First-principles data

G0W0@r2SCAN, before the exciton predicts that LiAlTe2 (space group I-42d) has a theoretical G₀W₀ quasiparticle gap (excitonic effects neglected) of 3.79 eV.

r2SCAN gives TiMoFeRu3GaGe (space group P4/nmm) a shear modulus μ of 112 GPa and an E of 290 GPa.

PBEsol+DMFT at 600 K with a fixed double counting, paramagnetic gives CoNi (space group Pmma) an Eg (DMFT, paramagnetic) of 0.0 eV, a DMFT quasiparticle mass enhancement m*/mb of 2.37, a Sommerfeld constant per formula unit calculated within DMFT of 48.8 mJ/(mol K²), a largest instantaneous local magnetic moment along one axis from DMFT of 1.68 Bohr magnetons and a maximum persistent local moment μ_loc (one Cartesian component, paramagnetic DMFT) of 1.04 Bohr magnetons.

r2SCAN gives Ni3Pd2Cu3 (space group R-3m) a largest atomic magnetic moment of 0.74 Bohr magnetons, a magnetization of 0.28 T, an absolute value of the spin polarization at EF of 60 % and a ferromagnetic stabilization energy relative to the lowest competing magnetic order of 13 meV per magnetic atom.

r2SCAN+rVV10 gives VSnAs2 (space group P63/mmc) (remark: the magnetic order is undecided) a magnetization M of 0.00 μB/atom.

r2SCAN+rVV10 gives FePdSb4 (space group P2/m) a shear modulus μ of 53 GPa and an E of 134 GPa.

r2SCAN predicts that the K3BiO4(021) surface (space group P2/c) has a surface energy σ of 0.41 J/m2.

HSE06 gives Al12W5O33 (space group R-3) a theoretical electronic band gap of 3.83 eV.

Experimentally, ZrO2 (monoclinic, P21/c) has a formation enthalpy of -259 kcal/mol (298 K). r2SCAN gives ZrO2 (space group Pa-3) an enthalpy of formation of -3.59 eV atom⁻¹.

r2SCAN predicts that Ti11B18C2 (space group P-6m2) has a density ρ of 4.57 g cm⁻³, an energy above the convex hull of competing phases of 4 meV per atom, a cohesive energy of the solid of 6.84 eV atom⁻¹ and a Fermi-level density of states of 0.12 per eV per atom.

PBEsol gives the (011) surface of Fe2AsP (space group P21/m) a surface energy σ of 1.65 J/m2.

Experiment gives PbCrO4 (P21/c) a density of 5.96 g/cm³ (powder, pigment) and a cohesive energy of 2519.2 kJ/mol (298 K). r2SCAN+rVV10 gives PbCrO4 (space group P21/c) a density ρ of 6.29 g cm⁻³, an energy above the convex hull of competing phases of 9 meV per atom and a cohesive energy of the solid of 4.83 eV atom⁻¹.